DFT results

Fe2ZnGaAl2 (Amm2, orthorhombic) by r²SCAN → density of states N(E) averaged over approximately E_F ± 0.4 eV 0.619 states/eV per atom
Cr2MoRh6Pt3 (C2/m, monoclinic) by AM05+SOC → density of states N(E) averaged over approximately E_F ± 0.4 eV 1.046 states/eV per atom, maximum site-projected spin moment 2.458 Bohr magnetons, largest absolute orbital contribution to an atom's magnetic moment 0.038 Bohr magnetons
Ti6Nb4CoPd (I4/mmm, tetragonal), (110) in-plane biaxial strain of +1.5% by r²SCAN → density of states N(E) averaged over approximately E_F ± 0.4 eV 1.246 states/eV per atom, average in-plane stress (tensile positive) 1.049 GPa
IrGeTe4 (P-1, triclinic) by DFT-LDA → density of states N(E) averaged over approximately E_F ± 0.4 eV 0.444 states/eV per atom
Ti2Rh2Co3Ni (Fmmm, orthorhombic) by GGA-PBEsol → density of states N(E) averaged over approximately E_F ± 0.4 eV 1.187 states/eV per atom, Voigt–Reuss–Hill shear modulus 128.0 GPa, modulus of elasticity (Hill average) 326.3 GPa, highest zone-center phonon frequency of the computed cell 293.4 cm⁻¹, mixing enthalpy with respect to P4/mmm TiRhCo2 and P4/mmm TiRhNi2 5.81 meV atom⁻¹, Poisson's ratio (Voigt–Reuss–Hill average) 0.275
Y3ZnHgIn (I4/mmm, tetragonal) by LDA (VWN) → density of states N(E) averaged over approximately E_F ± 0.4 eV 0.821 states/eV per atom
Ca2MgAg (Cmmm, orthorhombic) by HSE → density of states N(E) averaged over approximately E_F ± 0.4 eV 0.649 states/eV per atom
NbReMo2Se8 (Pmm2, orthorhombic), (010) in-plane biaxial strain of +3% by DFT-LDA → density of states N(E) averaged over approximately E_F ± 0.4 eV 0.438 states/eV per atom
Ti3V2CrN6 (C2/m) by GGA-PBEsol → density of states N(E) averaged over approximately E_F ± 0.4 eV 0.559 states/eV per atom, spin polarisation near the Fermi level 4.08 %, Voigt–Reuss–Hill shear modulus 187.6 GPa, modulus of elasticity (Hill average) 468.1 GPa, highest zone-center phonon frequency of the computed cell 629.0 cm⁻¹, maximum site-projected spin moment 1.734 Bohr magnetons
Ti2NbMo3 (Pm) by HSE → density of states N(E) averaged over approximately E_F ± 0.4 eV 0.635 states/eV per atom
GaAl5N5P (P3m1, trigonal), (0001) in-plane biaxial strain of +1% by MGGAC → density of states N(E) averaged over approximately E_F ± 0.4 eV 0.055 states/eV per atom
Au2Zn (C2/m) by r²SCAN → density of states N(E) averaged over approximately E_F ± 0.4 eV 0.258 states/eV per atom, highest zone-center phonon frequency of the computed cell 172.6 cm⁻¹
BaCd2Ge2 (Fmmm, orthorhombic) by HISS → density of states N(E) averaged over approximately E_F ± 0.4 eV 0.202 states/eV per atom
ordered LaIn1.5Ga0.5Al2 (Amm2, orthorhombic) by GGA-PBEsol → density of states N(E) averaged over approximately E_F ± 0.4 eV 0.490 states/eV per atom, highest zone-center phonon frequency of the computed cell 281.3 cm⁻¹, mixing enthalpy with respect to I4/mmm LaGa2Al2 and I4/mmm LaIn2Al2 1.678 meV atom⁻¹
Co5NiAl2 (I4/mmm, tetragonal) by PBEsol+SOC → density of states N(E) averaged over approximately E_F ± 0.4 eV 1.345 states/eV per atom, maximum site-projected spin moment 1.339 Bohr magnetons, largest absolute orbital contribution to an atom's magnetic moment 0.100 Bohr magnetons
Fe9Sn2Si (Immm, orthorhombic) by MVS → density of states N(E) averaged over approximately E_F ± 0.4 eV 0.706 states/eV per atom, spin polarisation near the Fermi level -53.47 %, maximum site-projected spin moment 2.786 Bohr magnetons